Simulation summary

TPSS predicts that As1 Au4 P2 Pb2 Sb1 (#8) (remark: doubtful: it includes the strain energy of another functional's geometry) has a ΔH_mix relative to Au4Pb2P3Sb (Cm) and Au4Pb2As3Sb (Cm) of -0.690 meV atom⁻¹.